Computed values

MgAgInTe$_3$ [Cm] was studied in PET-MAD-S 1.6 (machine-learned potential), where its G$_H$ equals 10.91 GPa, its Young's modulus (Voigt–Reuss–Hill average) equals 29.89 GPa, its ν$_H$ equals 0.370, its aggregate compressional wave velocity V$_P$ equals 3.203 km/s, its transverse sound velocity v$_t$ of the polycrystalline aggregate equals 1.456 km/s and its elastic Debye temperature θ$_D$ equals 151.0 K.

Zr$_4$MoN$_3$ [P6$_3$/mmc] was studied in LAK, where its theoretical electronic band gap equals 0.00 eV.

WRhNi2 [P4/mmm] was studied in HSE, where its stiffness matrix element C13 equals 253.3 GPa, its stiffness matrix element C33 equals 298.3 GPa, its stiffness matrix element C44 equals 130.1 GPa, its ν$_H$ equals 0.373, its aggregate compressional wave velocity V$_P$ equals 5.335 km/s and its transverse sound velocity v$_t$ of the polycrystalline aggregate equals 2.401 km/s.

Within r²SCAN, ErLi$_2$Au$_3$ [P4/mmm] (remark: not the ground state) is found to have a volume of 17.9 Å^3/atom.

Within r²SCAN+D3(BJ), C$_3$H$_6$N$_8$ [P$\bar{1}$] is found to have a theoretical electronic band gap of 4.34 eV.

FePS$_4$ [C2/m] (constrained to the FePSe$_4$ lattice) was studied in r²SCAN+rVV10, where its largest atomic spin magnetic moment equals 1.265 μB.

Within SG4, CeNiCd [P$\bar{6}$2m] is found to have a DOS within ~0.2 eV of E$_F$ of 1.729 states/eV per atom.

Within HSE, BaCoO$_2$ [Cmme] (under biaxial strain of +1.5% in the (010) plane, other dimensions fixed) is found to have a magnetic moment per atom of 0.00 μB per atom.

Within r²SCAN, Ti$_3$Ag$_3$Pt$_2$ [R$\bar{3}$m] is found to have a volume of 16.3 Å^3/atom.

GdCr$_4$C$_4$ [I4/m] was studied in GGA-PBEsol, where its calculated density equals 7.226 g/cm^3, its mean nearest-neighbour distance equals 1.975 Å, its cell length a equals 7.735 Å, its unit-cell parameter c equals 3.175 Å and its mean bond length between the Gd site and its 8 nearest neighbours equals 2.591 Å.

Au$_3$NbS$_2$Se$_2$ [Cmm2] was studied in GGA-PBEsol, where its electron effective mass m* equals 0.21 m₀.

Within HSE, discandium carbide (Sc$_2$C) [P$\bar{3}$m1] (at 16 GPa) is found to have a DOS within ~0.2 eV of E$_F$ of 0.412 states/eV per atom and an average v$_F$ of 2.692 10⁵ m/s.